We ran r2SCAN with half a core hole on an O atom (neighbours Ga at 1.80 Å (which has 4 O), Zn at 1.93 Å (5 O), In at 2.10 Å (6 O)) in InGaZnO₄ quenched into the amorphous state at 270 K ps⁻¹ (defect-free, quenched sample 2, 1 eV broadening, energy scale calibrated to ZnO's measured peak) (remark: not checked against measurements; a learned potential made the glass) and found that its O K-edge XANES peak height (absolute cross section, peak 1 of 2) is 1.11 Mb and its O K-edge absorption cross section at the 2nd of 2 peaks is 0.65 Mb.

We ran r2SCAN+rVV10 on the 180° domain boundary on (314̄0) in wurtzite ZnO (an IDB* with a kink every 3½ cells, whose step moves those kinks, at +3% biaxial strain across the polar axis) (remark: this method missed its lab check) and found that its expansion normal to the domain wall is 6 pm.

We ran HSE06-D3(BJ)//r2SCAN+rVV10 on the reaction Zn* + 2 F* + 2 CH4(g) → Zn vacancy + Zn(CH3)2(g) + 2 HF(g) at a top Zn atom (originally bonded to 5 F) on ZnF₂(110) facet (1.65 nm² cell) (remark: r2SCAN+rVV10 missed its lab check on which materials etch) and found that its total reaction energy per atom removed is 5.21 eV.

We ran RPBE on rescaled rev-vdW-DF2 geometries on Sb in place of one Ni atom 1.7 Å below the Ni/Si-terminated NiSi(111) surface (axes b < a < c, Sb relaxes off the site) (remark: the same calculation in rev-vdW-DF2 missed its lab check on pure metals; a host atom moved far off its site; metastable, as the impurity lies over 1 eV lower away from the site; reference state: metastable, as a structure with a displaced host atom lies over 1 eV lower) and found that its energy of segregation from the corresponding site 4.0 Å deep to this site (negative if favorable) is -1.31 eV.

We ran r2SCAN+rVV10 on GaN(0001) with every outermost Ga singly capped (NH₂:NH₃ = 3:1), following NH₂ → F ligand exchange at 8.6 nm⁻² (1.05 nm² cell) (remark: from a provisional projection; the polar slab has an unscreened field) and found that its F-Ga ICOHP (avg.), added F attached to 1 Ga is -6.82 eV and its ICOBI-derived mean bond order of F–Ga bonds formed by added F having 1 Ga in the first coordination shell is 0.62.

When the reaction [C2H3O2]* + Hf(OtBu)4 → OtBu* + [C2H3O2]Hf(OtBu)3 (Hf(OtBu)4 = tetrakis(tert-butoxo)hafnium) at a full inhibitor layer of acetic acid (bound by AcOH + NH2* → C2H3O2* + NH3; 4.3 per nm²), less one molecule per cell, on amorphous Si3N4 with 4.3 NH2 and 4.3 NH per nm² (1.16 nm² cell) is calculated with r2SCAN+rVV10 (remark: not checked against measurements; an unconfirmed saddle; its edge-sharing tetrahedra may be unusually reactive; one patch of a glass that a learned potential made; the slab has a lower form), the apparent barrier (transition state vs. separated reactants) is 1.89 eV.

When wurtzite AlN co-doped with B (4.17% of cation sites) and Gd (4.17% of cation sites) (stress-free, one quasi-random Al44B2Gd2N48 cell) is calculated with HSE06 (remark: this method missed its lab check; 4f levels left out), the calculated band-gap energy (counting any defect levels) is 5.3 eV.

We ran scalar-relativistic PBE0 on the potassium–barium neutral-atom pair in isolation (lowest electronic state found, relative to the separate atoms) (remark: not checked against measurements) and found that its potential energy of interaction with the atoms 3.25 Å apart is 0.392 eV, its potential energy of interaction with the atoms 3.5 Å apart is 0.202 eV and its potential energy of interaction with the atoms 3.75 Å apart is -0.038 eV.